Computed values

Ga6P5Sb [Cm], (010) surface, 17.6 Å film / GGA-PBEsol / electron affinity χ 4.42 eV
Fr3IrF6 [Fm-3m], (110) surface, 6.8 Å film / r²SCAN (remark: doubtful: the cells may differ in a second way, such as a distortion that only some of them made, so their differences needn't come from the stated change) / electron affinity χ 1.23 eV
HgGeSe (110) [Pmn2₁, #31], 9.9-Å-thick slab / HSE / electron affinity χ 4.16 eV
MnTa₂F₁₂, neutral F vacancy (site 6 of 6) in a sheet, calculated in a cell of 30 atoms / HSEsol / electron affinity χ 3.73 eV
CaMg₂S₃ (010) [Immm, #71], 5.4-Å-thick slab / GGA-PBEsol / electron affinity χ 2.20 eV
ordered Cd₀.₅Zn₀.₅Te (110) [Pmc2₁, #26], 11.5-Å-thick slab / HSE / electron affinity χ 3.53 eV
LiBaBi (112̄0) [P6₃/mmc, #194], 5.0-Å-thick slab / HSE / electron affinity χ 2.07 eV
PbCdSnS₃ (112̄0) [P3m1, #156], 4.0-Å-thick slab / GGA-PBEsol / electron affinity χ 3.29 eV
NiO₂ [P6₃mc, #186], two-dimensional structure, 2 ML / rVV10 / electron affinity χ 7.16 eV
CaCuSb (112̄0) [P6₃/mmc, #194], 4.4-Å-thick slab / GGA-PBEsol / electron affinity χ 3.15 eV
Ba₂Si (001) [Pnma, #62], 19.9-Å-thick slab / GGA-PBEsol / electron affinity χ 2.00 eV
scrutinyite-type SnO₂ (110), 11.0-Å-thick slab / vdW-DF-cx / electron affinity χ 5.99 eV [experiment: SnO2 (P42/mnm): electron affinity = 4.8 eV]
AcGaF₆ (112̄0) [R3̄m, #166], 3.6-Å-thick slab / r²SCAN / electron affinity χ 2.45 eV
CaTlI₃, two-dimensional structure / GGA-PBEsol / electron affinity χ 2.74 eV
HfZrSSe3 [Cm], sheet, 1 layer / r2SCAN+D3(BJ) / electron affinity χ 5.09 eV
BeCdSe₂ (100) [Pmn2₁, #31], 7.8-Å-thick slab / r²SCAN / electron affinity χ 3.57 eV
SrTeO₄ (010) [P2/c, #13], 6.0-Å-thick slab / PBEsol+D3 / electron affinity χ 3.34 eV
InGa₄PSb₄ (112̄0) [R3m, #160], 8.6-Å-thick slab / BLYP / electron affinity χ 3.51 eV
Cu2FeAlO4 [P-3m1], (11-20) surface, 4.2 Å film / GGA-PBEsol (remark: doubtful) / electron affinity χ 4.25 eV
Rb2PdN2O4Cl2 [Cmce], (001) surface, 11.6 Å film / GGA-PBEsol / electron affinity χ 4.16 eV
SrHSBr [P63mc], (11-20) surface, 7.0 Å film / GGA-PBEsol / electron affinity χ 2.09 eV
avogadrite (KBF4) [Pnma], (100) surface, 8.6 Å film / HISS / electron affinity χ 0.58 eV
Mg₂Cd₃STe₄ (112̄0) [R3m, #160], 8.9-Å-thick slab / HISS / electron affinity χ 3.35 eV
CaOBr, two-dimensional structure / SG4 / electron affinity χ 4.08 eV
GaSF, sheet / r2SCAN+D4 (remark: doubtful) / electron affinity χ 3.24 eV
In₂AlPAs₂ (100) [I4̄m2, #119], 4.2-Å-thick slab / HSE / electron affinity χ 3.35 eV
ordered GaP₀.₅Sb₀.₅ (112̄0) [P3m1, #156], 4.1-Å-thick slab / r2SCAN+rVV10 / electron affinity χ 3.78 eV
MgCN2 [Pnma], (010) surface, 6.5 Å film / LDA / electron affinity χ 2.24 eV
KInSbH (112̄0) [R3m, #160], 9.1-Å-thick slab / HSE / electron affinity χ 2.62 eV
CdZn₃S₃Se (010) [Cm, #8], 3.9-Å-thick slab / LDA / electron affinity χ 3.60 eV
chalcopyrite LiAlTe₂ (110), 20.2-Å-thick slab / TASK / electron affinity χ 2.77 eV
W2MoS4Te2 [Cm], sheet, 1 layer / HSE06+D3 (remark: doubtful) / electron affinity χ 3.05 eV